Compound, Symmetry, System, Theory, Result
Cl₆LaY, P6̄, -, vdW-DF-cx, energy of formation -2.61 eV/atom
Ba₂CaO₆W, I4/m, "neutral barium-site vacancy, pure-element reservoirs, 30-atom supercell", LDA, defect formation energy 9.52 eV
InGaAsSb, R3m, "Si substituting for Ga, 1 in 7", PBEsol, lattice constant a 4.336 Å; lattice constant c 21.16 Å; mean distance from the doped site to its 4 nearest neighbours 2.534 Å; change in volume per atom 0.417 %
HfN₂Zr, P1̄, "neutral nitrogen-site vacancy (next to 4 Hf and 2 Zr), calculated in a cell of 32 atoms", r2SCAN, density of states within about 0.4 eV of the Fermi level 0.315 states/eV per atom